DFT results

Q: What does transition-state theory on optB88-vdW//r2SCAN+rVV10 give for the reaction Ru(C5H5)(CO)2* + H2 → RuH(C5H5)(CO)2* + H* (with that H on an atom that held the fragment) on β-Si3N4(0001) with 6.0 OH and 6.0 NH per nm², carrying the product of O-H* + RuCpEt(CO)2 → O-Ru(C5H5)(CO)2* + C2H6 (1.50 nm² cell, gas at 10 Pa) (remark: not checked against measurements; a by-product's leaving isn't counted; a product has no bond to the surface, and might desorb; other bonds change too; the slab has a lower form)?
A: The log10 of the net rate per site in s⁻¹, ignoring competing reactions (150 °C) is -13.1, the log10 of the net rate per site in s⁻¹, ignoring competing reactions (250 °C) is -9.9, the log10 of the net rate per site in s⁻¹, ignoring competing reactions (350 °C) is -7.8 and the log10 of the net rate per site in s⁻¹, ignoring competing reactions (450 °C) is -7.6.

Task: estimate the optB88-vdW//r2SCAN+rVV10 result for the reaction O-H* + AsH3 → O-AsH2* + H2 (with that O pulled off the surface in the product's settled form, so that the unit has no bond to the surface) on non-crystalline Al₂O₃ with 7.2 surface OH groups per square nanometer (1.11 nm² cell) (remark: r2SCAN+rVV10 missed its lab check on barriers; a lower path may exist; one patch of a glass that a learned potential made; the slab has a lower form).
Answer: activation barrier (from the adsorbed state) 1.82 eV and transition-state energy (relative to the separated reactants) 1.39 eV

Q: What does rev-vdW-DF2//r2SCAN+rVV10 give for the reaction MoOCl4 → MoCl4* + O* (in which further bonds part too) on (111) face of TiN with a complete fluorine adlayer in the bulk-continuation nitrogen sites (0.93 nm² cell) (remark: r2SCAN+rVV10 missed its lab check on barriers; a structure isn't fully relaxed; its electronic state is in doubt; other bonds change too; the path was followed in a higher electronic state; the saddle may be that of another motion)?
A: The transition-state energy (relative to the separated reactants) is -0.12 eV and the largest barrier from a minimum on the path itself is 1.19 eV.

Q: What does r2SCAN+rVV10 give for the reaction Cu(dmap)2 → Cu(dmap)* + dmap* (Cu(dmap)2 = bis(1-dimethylamino-2-propoxo)copper) on bare Ru(0001) (1.57 nm² cell) (remark: not checked against measurements)?
A: The reaction energy (from the separated reactants to the adsorbed products, with the surface annealed) is -4.75 eV.

Q: What does r2SCAN+rVV10 give for the reaction C4H9S* → C4H8 + SH* at a full inhibitor layer of butanethiol (bound by BuSH → C4H9S* + H*; 3.6 per nm²) on bare CoSi2(111), ending in a Si-Co-Si trilayer (1.10 nm² cell) (remark: this method missed its lab check on layers' densities and losses; a higher saddle may lie on the way; a structure isn't fully relaxed)?
A: The activation barrier is 1.59 eV.

Q: What does r2SCAN+rVV10 give for the reaction O-H* + Hf(OiPr)4 → O-Hf(OiPr)3* + iPrOH (Hf(OiPr)4 = tetraisopropoxohafnium) at a full inhibitor layer of bis(dimethylamino)dimethylsilane (bound by SiMe2(NMe2)2 + H* → SiC4H12N* + C2H7N; 1.7 per nm²), less one molecule per cell, on amorphous HfO2 with 6.7 OH per nm² (1.19 nm² cell) (remark: not checked against measurements; crowded by its periodic images; one patch of a glass that a learned potential made)?
A: The activation barrier (from the adsorbed state) is 0.32 eV.

Task: estimate the optB88-vdW//r2SCAN+rVV10 result for the reaction Si-H* + MoCl5 → Si-Cl* + MoHCl4 on Si(110), with one H on each top Si atom (1.25 nm² cell) (remark: not checked against measurements).
Answer: reaction energy (from the separated reactants to the adsorbed products) -0.70 eV, reaction energy (from the separated reactants to the separated products) -0.12 eV and desorption energy of the gaseous product 0.58 eV

Task: estimate the transition-state theory on r2SCAN+rVV10 result for Hf(NO3)4 adsorbed on a full inhibitor layer of aniline (bound by aniline → C6H6N* + ½ H2; 2.7 per nm²) on clean W(110) surface (1.48 nm² cell) (remark: not checked against measurements; the adsorbed precursor is ionized, so this holds only at about one per cell; with estimated vibrations).
Answer: Arrhenius activation energy of molecular desorption (250 °C) 1.11 eV, log10 of the prefactor of molecular desorption in s⁻¹ (250 °C) 17.7, log10 of the rate constant of molecular desorption in s⁻¹ (150 °C) 4.4, log10 of the rate constant of molecular desorption in s⁻¹ (250 °C) 7.0 and log10 of the rate constant of molecular desorption in s⁻¹ (350 °C) 8.7

Q: What does r2SCAN+rVV10 give for the reaction Zr(NMe2)4 → C8H23N4Zr* + H* (by C-H scission; Zr(NMe2)4 = tetrakis(dimethylamido)zirconium) on disordered RuO2 layer on Ru(0001), with 3.8 OH per nm² (a model of ruthenium's native oxide) (1.57 nm² cell) (remark: this method missed its lab check on barriers; includes a change of the surface's moments; includes a rearrangement of the surface; its electronic state is in doubt; one patch of a glass that a learned potential made)?
A: The activation barrier (from the adsorbed state) is 1.51 eV.

Q: What does HSE06-D3(BJ)//r2SCAN+rVV10 give for H2 adsorbed on a full inhibitor layer of aniline (bound by aniline + OH* → C6H6N* + H2O; 2.7 per nm²) on amorphous MoO3 with 4.1 OH per nm² (a model of molybdenum's native oxide) (1.46 nm² cell) (remark: r2SCAN+rVV10 missed its lab check on layers' densities and losses; one patch of a glass that a learned potential made)?
A: The molecular adsorption energy (negative if bound) is -0.08 eV.

Task: estimate the HSE06-D3(BJ)//r2SCAN+rVV10 result for the reaction O-[C3H9Si]* + Hf(NMe2)4 → O-Hf(NMe2)3* + [C3H9Si]NMe2 (Hf(NMe2)4 = tetrakis(dimethylamido)hafnium) at a full inhibitor layer of (dimethylamino)trimethylsilane (bound by SiMe3(NMe2) + H* → SiC3H9* + C2H7N; 2.5 per nm²), less one molecule per cell, on amorphous Si₂N₂O surface model with NH₂, OH and NH groups at respective areal densities of 1.7, 3.4 and 3.4 nm⁻² (1.18 nm² cell) (remark: not checked against measurements; from a constrained structure, not a true saddle; its edge-sharing tetrahedra may be unusually reactive; one patch of a glass that a learned potential made; the slab has a lower form).
Answer: transition-state energy (relative to the separated reactants) 1.69 eV and activation barrier (from the adsorbed state) 2.62 eV

Q: What does optB88-vdW//r2SCAN+rVV10 give for the reaction MoCl5 → MoCl4* + Cl* at a full inhibitor layer of pyridine (bound by pyridine → C5H4N* + ½ H2; 5.2 per nm²) on bare TaN(100), cubic phase, distorted (1.54 nm² cell) (remark: not checked against measurements; from a constrained structure, not a true saddle; its electronic state is in doubt; the adsorbed precursor is ionized, so this holds only at about one per cell; the ideal slab's distortion is peculiar to this cell; the reference layer relaxed to a lower form)?
A: The activation barrier (from the adsorbed state) is 1.16 eV.

Q: What does r2SCAN+rVV10 give for the reaction Ru(C6H6)(chd) → C12H13Ru* + H* (by C-H scission; Ru(C6H6)(chd) = (benzene)(1,3-cyclohexadiene)ruthenium) at a full inhibitor layer of butanethiol (bound by BuSH → C4H9S* + ½ H2; 6.1 per nm²), less one molecule per cell, on bare Cu(111) (1.48 nm² cell)?
A: The Bader charge of the reacting Cu atom at the transition state is 0.20 e, the Bader charge of the reacting C atom at the transition state is -0.22 e and the Bader charge of the reacting H atom at the transition state is -0.12 e.

Q: What does ωB97M-V//r2SCAN+rVV10 give for the reaction AlH3(NMe3) → AlH3* + NMe3 (AlH3(NMe3) = trihydrido(trimethylamine)aluminium) on non-crystalline SiO₂ with 4.1 surface OH groups per square nanometer (1.45 nm² cell) (remark: r2SCAN+rVV10 missed its lab check on barriers; one patch of a glass that a learned potential made; the saddle may be that of another motion; the slab has a lower form)?
A: The activation barrier (from the adsorbed state) is 0.88 eV and the transition-state energy (relative to the separated reactants) is -0.26 eV.

Task: estimate the optB88-vdW//r2SCAN+rVV10 result for the reaction Ru(PhEt)(Et-chd) → RuC8H12* + C8H10* (and then C8H10 leaves to the gas; Ru(PhEt)(Et-chd) = (1-ethyl-1,4-cyclohexadiene)(ethylbenzene)ruthenium) on non-crystalline Ta₂O₅ with 4.7 surface OH groups per square nanometer (1.27 nm² cell) (remark: r2SCAN+rVV10 missed its lab check on barriers; a lower path may exist; crowded by its periodic images; one patch of a glass that a learned potential made; the saddle may be that of another motion; the slab has a lower form).
Answer: activation barrier (from the adsorbed state) 1.69 eV and transition-state energy (relative to the separated reactants) 0.04 eV

Q: What does transition-state theory on ωB97M-V//r2SCAN+rVV10 give for the reaction O-H* + Hf(MeCp)2Me(OMe) → O-Hf(MeCp)2Me* + MeOH (Hf(MeCp)2Me(OMe) = methoxo(methyl)bis(methylcyclopentadienyl)hafnium) on non-crystalline InGaZnO₄ with 6.9 surface OH groups per square nanometer (1.16 nm² cell, gas at 10 Pa) (remark: r2SCAN+rVV10 missed its lab check on sticking probabilities; one patch of a glass that a learned potential made; the slab has a lower form; with estimated vibrations)?
A: The log10 of the net rate per site in s⁻¹, ignoring competing reactions (150 °C) is 4.1, the log10 of the net rate per site in s⁻¹, ignoring competing reactions (250 °C) is 4.1, the log10 of the net rate per site in s⁻¹, ignoring competing reactions (350 °C) is 3.6 and the log10 of the net rate per site in s⁻¹, ignoring competing reactions (450 °C) is 2.7.

Q: What does transition-state theory on r2SCAN+rVV10 (no better than guessing on published processes) give for the initial uptake of MoO2Cl2 with no inhibitor on bare Mo(110) vs. amorphous HfO₂ with 6.7 F per nm² (precursor at 10 Pa) (remark: this method missed its lab check on sticking probabilities; first steps on ideal surfaces, not a film's selectivity; one patch of a glass that a learned potential made; the slab has a lower form; this approach missed its lab check on selectivity; uptake on Mo(110) may be too high)?
A: The log10 of the uptake rate on Mo(110) over that on fluorinated HfO2 (250 °C) is 0.2.

Q: What does transition-state theory on r2SCAN+rVV10 give for the reaction [C6H6N]* + HfCl4 → Cl* + [C6H6N]HfCl3 at a full inhibitor layer of aniline (bound by aniline + OH* → C6H6N* + H2O; 4.9 per nm²), less one molecule per cell, on OH-terminated wurtzite ZnO(0001) with a bridging hydroxyl density of 5.6 nm⁻² (1.44 nm² cell, gas at 10 Pa) (remark: not checked against measurements; from a constrained structure, not a true saddle; the constraint may raise the top; the polar slab has an unscreened field; with estimated vibrations)?
A: The log10 of the prefactor of the reaction from the adsorbed state in s⁻¹ (250 °C) is 11.6 and the log10 of the rate constant of the reaction from the adsorbed state in s⁻¹ (250 °C) is 2.0.

Task: estimate the r2SCAN+rVV10 result for the reaction SiMe3(NMe2) → C5H14NSi* + H* (by C-H scission, on the surface's metal atoms; SiMe3(NMe2) = (dimethylamino)trimethylsilane) on bare β-Mo2N(001) (1.44 nm² cell) (remark: r2SCAN+rVV10's magnetism here may be an artefact; the slab has a lower form).
Answer: C-H distance at the transition state (a bond that the reaction breaks) 1.48 Å, lower bound on the transition state's imaginary frequency 1100 cm-1 and zero-point correction to the transition-state energy (relative to the separated reactants) -0.11 eV

Task: estimate the transition-state theory on HSE06-D3(BJ)//r2SCAN+rVV10 result for SiHCl3 adsorbed on H-capped germanium (100)-(2×1) surface, one H on each atom of the dimers (1.28 nm² cell) (remark: not checked against measurements).
Answer: log10 of the rate constant of molecular desorption in s⁻¹ (150 °C) 11.8 and log10 of the rate constant of molecular desorption in s⁻¹ (250 °C) 12.6

Task: estimate the transition-state theory on HSE06-D3(BJ)//r2SCAN+rVV10 result for tetrakis(dimethylamido)hafnium adsorbed on a full inhibitor layer of butylphosphonic acid (bound by BuPO3H2 → PC4H10O3* + H*; 2.8 per nm²), less one molecule per cell, on wz-CoO(0001) with 5.7 bridging OH nm⁻², as a model of the native oxide on cobalt (1.40 nm² cell, gas at 10 Pa) (remark: not checked against measurements; with estimated vibrations).
Answer: log10 of the equilibrium fractional coverage by the intact molecule, ignoring reactions (250 °C) -8.5

Q: What does transition-state theory on optB88-vdW//r2SCAN+rVV10 give for the reaction [C4H9S]* + Ru(tmm)(CO)3 → [C4H9S]Ru(tmm)(CO)2* + CO (Ru(tmm)(CO)3 = tricarbonyl(trimethylenemethane)ruthenium) at a full inhibitor layer of butanethiol (bound by BuSH + OH* → C4H9S* + H2O; 5.8 per nm²), less one molecule per cell, on hydroxylated hexagonal La2O3(0001), with 10.0 OH per nm² (1.20 nm² cell, gas at 10 Pa) (remark: not checked against measurements; a higher saddle may lie on the way; a spectator ligand has slipped on or left its metal; an unconfirmed saddle; other bonds change too; the slab has a lower form; the surface has many forms, and lower ones may exist; with estimated vibrations)?
A: The log10 of the net rate per site in s⁻¹, ignoring competing reactions (150 °C) is -31.0, the log10 of the net rate per site in s⁻¹, ignoring competing reactions (250 °C) is -25.3 and the log10 of the net rate per site in s⁻¹, ignoring competing reactions (350 °C) is -21.5.